Task: estimate the PBEsol result for HfIr6InB [F-43m].
Answer: ρ 18.74 g/cm³, decomposition energy ΔE_d (compound minus competing phases) 27 meV/atom and total DOS at the Fermi energy 0.33 per eV per atom

Q: What does r2SCAN give for Tm6TaO12 (thulium tantalum oxide) [R-3]?
A: The ρ is 9.42 g/cm³, the decomposition energy ΔE_d (compound minus competing phases) is 19 meV/atom and the total DOS at the Fermi energy is 0.43 per eV per atom.

Task: estimate the r2SCAN result for CaScGe (calcium scandium germanide) [Pnma].
Answer: ρ 3.58 g/cm³, decomposition energy ΔE_d (compound minus competing phases) 79 meV/atom, energy of cohesion 4.03 eV/atom and total DOS at the Fermi energy 0.60 per eV per atom

Task: estimate the r²SCAN+U result for CdVO3 [Pnma].
Answer: ρ 5.22 g/cm³ and decomposition energy ΔE_d (compound minus competing phases) -13 meV/atom

Q: What does r2SCAN give for Ba2InUS6 (barium indium uranium sulfide) [P2_1/c]?
A: The ρ is 5.22 g/cm³, the decomposition energy ΔE_d (compound minus competing phases) is 19 meV/atom and the energy of cohesion is 4.75 eV/atom.

Task: estimate the r2SCAN result for Na2Au [Fm-3m].
Answer: ρ 4.86 g/cm³, decomposition energy ΔE_d (compound minus competing phases) 99 meV/atom, energy of cohesion 2.04 eV/atom and total DOS at the Fermi energy 0.74 per eV per atom

Q: What does r²SCAN+rVV10 give for cubic zinc indium sulfide [Fd-3m]?
A: The ρ is 4.72 g/cm³, the decomposition energy ΔE_d (compound minus competing phases) is -9 meV/atom and the energy of cohesion is 3.59 eV/atom.
Measurements on ZnIn2S4 (Fd-3m) find a density of 4.74 g/cm³ (spinel, prepared at 40 kbar and 670 K, quenched).

Task: estimate the r2SCAN result for TaMo [Imma].
Answer: ρ 13.77 g/cm³, decomposition energy ΔE_d (compound minus competing phases) 13 meV/atom, energy of cohesion 6.98 eV/atom and total DOS at the Fermi energy 0.55 per eV per atom